| Compound | Symmetry | Case | Method | ΔE_f [eV/atom] |
|---|---|---|---|---|
| GaAl3SbPAs2 | Imm2 | Imm2 order with 50% unlike pairs | HSE06 hybrid DFT | -0.48 |
| Mg2Hg2ZnTe5 | R3m | R3m order with 12% unlike pairs | PET-OMAD-S (machine-learned potential) | -0.45 |